Calculated properties

HSE06@PBE run on orthorhombic LiGeNbO5 [Pnma] finished: computed smallest direct gap = 5.728 eV
GGA-PBE run on trigonal TiSi3C4 [P3m1], +1.6% biaxial strain in the (0001) plane finished: computed smallest direct gap = 1.458 eV
GLLB-SC run on orthorhombic ordered Ge0.5Si0.5O2 [Cmmm], at 8 GPa finished: computed smallest direct gap = 5.388 eV
GGA-PBEsol run on hexagonal indium gallium aluminum oxide In2GaAlO6 [P-6m2] finished: computed smallest direct gap = 2.107 eV